Compound & Space group & System & Theory & Remark & Result \\
\hline
In$_{2}$Au$_{3}$Sb$_{5}$ & R3m & fixed In$_{2}$Ga$_{3}$Sb$_{5}$ cell & DFT-r2SCAN & - & ⟨d$_{NN}$⟩ 2.705 Å; avg. NN distance at the Au site (4 neighbors) 2.683 Å \\
LaHg$_{3}$Al & I4mm & ε$_{biax}$ = +1% in the (001) plane, all other strains zero & DFT-r2SCAN & - & ⟨d$_{NN}$⟩ 2.793 Å; smallest first-neighbour distance of lanthanum 3.509 Å; longest La bond length in the first coordination shell 3.752 Å \\
MgCd5Se4Te2 & P31m & on the lattice of MgZn5Se4Te2 & DFT-r2SCAN & - & ⟨d$_{NN}$⟩ 2.494 Å; avg. NN distance at the Cd site (4 neighbors) 2.573 Å \\
Y$_{2}$Ru$_{3}$Ni & R-3m & fixed Sc$_{2}$Ru$_{3}$Ni cell & DFT-r2SCAN & - & ⟨d$_{NN}$⟩ 2.684 Å; avg. NN distance at the Y site (16 neighbors) 3.012 Å \\
VAl$_{2}$ & Cmmm & fixed TiAl$_{2}$ cell & DFT-r2SCAN & - & ⟨d$_{NN}$⟩ 2.692 Å; avg. NN distance at the V site (12 neighbors) 2.825 Å \\
YTiAl & P4/nmm & fixed YHfAl cell & DFT-r2SCAN & - & ⟨d$_{NN}$⟩ 2.941 Å; avg. NN distance at the Ti site (8 neighbors) 2.941 Å \\
ordered Zr$_{0.5}$Hf$_{0.5}$V$_{2}$ & F-43m & fixed ZrV$_{4}$W cell & DFT-r2SCAN & - & ⟨d$_{NN}$⟩ 2.669 Å; avg. NN distance at the Hf site (16 neighbors) 2.993 Å \\
Cs$_{2}$SrOsO$_{6}$ & Fm-3m & fixed Rb$_{2}$SrOsO$_{6}$ cell & DFT-r2SCAN & - & ⟨d$_{NN}$⟩ 2.153 Å; avg. NN distance at the Cs site (12 neighbors) 3.068 Å \\
zinc-blende CdTe & F-43m & +1.5% shear strain between [110] and [001] & DFT-r2SCAN & - & ⟨d$_{NN}$⟩ 2.836 Å; smallest first-neighbour distance of tellurium 2.836 Å; longest Te bond length in the first coordination shell 2.844 Å \\
TeSe$_{3}$O$_{12}$ & P2 & +3% [001]/[010] shear strain & DFT-r2SCAN & - & ⟨d$_{NN}$⟩ 1.803 Å; smallest first-neighbour distance of selenium 1.766 Å; longest Se bond length in the first coordination shell 1.887 Å \\
cristobalite-type AlPO4 & I-4 & - & DFT-HSE06 & doubtful: two programs disagree under PBEsol & ⟨d$_{NN}$⟩ 1.555 Å \\
cobalt monoboride & Pnma & +4.5% [001]/[010] shear strain & DFT-r2SCAN & - & ⟨d$_{NN}$⟩ 1.935 Å; smallest first-neighbour distance of boron 1.807 Å; longest B bond length in the first coordination shell 2.131 Å \\